Cs2Ag2HgAs2 (C2/m), no spin by r²SCAN+rVV10 => energy of formation -0.3 eV/atom
Ti9N (Cmmm) by DFT-r2SCAN => energy of formation -0.4 eV/atom
BiLa2S (P63/mmc, #194) by DFT-r2SCAN => energy of formation -1.8 eV/atom
Y2Ge2VN5 (P21, #4), no spin by DFT-r2SCAN => energy of formation -1.0 eV/atom
IrCoMnSi (F-43m, #216) by DFT-r2SCAN => energy of formation -0.3 eV/atom
ZnSr2SiS5 (P21/c, #14) by DFT-r2SCAN => energy of formation -1.6 eV/atom
Cu4TiAs2P2 (P2/m, #10) by r²SCAN+rVV10 => energy of formation -0.2 eV/atom
TaSn2Tl2O5 (P21/c, #14) by DFT-r2SCAN => energy of formation -1.8 eV/atom
Ba2AgC (C2/m) by DFT-r2SCAN => energy of formation -0.1 eV/atom
ScAlSiO5 (P21/c) by DFT-r2SCAN => energy of formation -3.3 eV/atom
Ga2BeSiN4 (Pna21, #33) by DFT-r2SCAN => energy of formation -1.0 eV/atom
In3Lu2P5 (Pm, #6) by r²SCAN+rVV10 => energy of formation -0.9 eV/atom
Au2SbI (P4/mmm) by r²SCAN+rVV10 => energy of formation 0.0 eV/atom
Zn2PdCo2 (I4/mmm, #139) by DFT-r2SCAN => energy of formation -0.2 eV/atom
Rh3TaGe3 (Ia-3d, #230) by DFT-r2SCAN => energy of formation -0.2 eV/atom
CoAl3O4F4 (Pmm2) by r²SCAN+U+rVV10 => energy of formation -3.0 eV/atom
Cr3SiTe3 (R-3m, #166) by DFT-r2SCAN => energy of formation 0.1 eV/atom
Cr3WN4 (P-6m2) by DFT-r2SCAN => energy of formation -0.5 eV/atom
Mg4Si (P4/nmm, #129) by DFT-r2SCAN => energy of formation -0.1 eV/atom
SiO2 (C2/m, #12), no spin by r²SCAN+rVV10 => energy of formation -3.0 eV/atom; vs experimental value: SiO2 (cristobalite): formation enthalpy -909.5 kJ/mol (298 K)
Al3CuMn8B8 (P2/m, #10) by DFT-r2SCAN => energy of formation -0.4 eV/atom
Be17Cr2 (R-3m, #166), no spin by DFT-r2SCAN => energy of formation 0.0 eV/atom
Pt4Ge (P4/mbm, #127) by DFT-PBEsol => energy of formation -0.3 eV/atom
ScLiO2 (I41/amd, #141) by DFT-r2SCAN => energy of formation -3.2 eV/atom